{"formula": "antimony(III) telluride", "case": "2D form, +1.6% uniaxial strain along a shortest lattice vector", "xc": "DFT (PBEsol)", "theoretical VBM–CBM gap [eV]": 0.58}
{"formula": "Zn2InAl3O8", "sg": "Cm", "case": "-1% uniaxial strain along [100]", "xc": "PBEsol+D3(BJ)", "energy difference ΔE with respect to the unstrained lattice [meV atom⁻¹]": 0.835, "tension-positive uniaxial stress [GPa]": -2.580}
{"formula": "W3NbS4Se4", "sg": "P-6m2", "xc": "PBE+D3(BJ)", "formation energy from the elements [eV per atom]": -0.79}
{"formula": "MgZnO2", "sg": "Pm", "case": "-1% biaxial strain in the (001) plane", "xc": "DFT (PBE)", "theoretical VBM–CBM gap [eV]": 2.22, "measured": "Mg0.5Zn0.5O (alloy): band gap 4.5 eV (film)"}
{"formula": "Ga2AlPAs2", "sg": "Imm2", "xc": "DFT (PBE)", "average electron effective mass [mₑ]": 0.07}
{"formula": "Zn6WTeN8", "sg": "Pm", "case": "+1.2% uniaxial strain along [001]", "xc": "DFT (PBE)", "cell volume per atom [A^3/atom]": 13.0}
{"formula": "TaNb5N6", "sg": "Pmm2", "case": "-2% uniaxial strain along [100]", "xc": "DFT (PBE)", "energy difference ΔE with respect to the unstrained lattice [meV atom⁻¹]": 7.411, "tension-positive uniaxial stress [GPa]": -10.66}
{"formula": "SiGe3O8", "sg": "C2", "case": "+1% uniaxial strain along [010]", "xc": "HSE06 hybrid DFT", "theoretical VBM–CBM gap [eV]": 5.79}
{"formula": "W4SSe7", "sg": "P3m1", "case": "+1.2% uniaxial strain along [1-100]", "xc": "PET-MAD-S 1.6+D3(BJ) (machine-learned potential)", "cell volume per atom [A^3/atom]": 20.6}
{"formula": "AuCu2SbO4", "sg": "P2/m", "xc": "DFT (PBEsol)", "lattice parameter a [Å]": 4.324, "cell length b [Å]": 5.508, "c [Å]": 4.426, "D_calc [g/cc]": 8.056, "mean nearest-neighbor separation [Å]": 2.014, "conventional-cell β [deg]": 94.53}
{"formula": "In2CS", "sg": "P3m1", "case": "+2% biaxial strain in the (0001) plane, other dimensions held", "xc": "PBEsol+D3(BJ)", "theoretical VBM–CBM gap [eV]": 0.00}
{"formula": "Ti2SiGe", "sg": "P2/m", "case": "+3% biaxial strain in the (001) plane, other dimensions held", "xc": "DFT (PBEsol)", "DOS near EF (about ±0.2 eV) [states/eV per atom]": 0.584, "energy difference ΔE with respect to the unstrained lattice [meV atom⁻¹]": 25.92, "average of the two in-plane principal stresses (tension taken as positive) [GPa]": 8.711}
{"formula": "AlSc3O6", "sg": "R3", "xc": "DFT (PBEsol)", "average electron effective mass [mₑ]": 2.34}
{"formula": "GaAl3PSbAs2", "sg": "Amm2", "case": "+2.4% biaxial strain in the (001) plane", "xc": "HSE06@PBE", "theoretical smallest direct gap [eV]": 1.245}
{"formula": "Ca4IBr7", "sg": "Cm", "xc": "DFT (PBEsol)", "average electron effective mass [mₑ]": 0.73}
{"formula": "SrCaCu2Bi4", "sg": "P4mm", "xc": "DFT-LDA", "cell volume per atom [A^3/atom]": 25.1}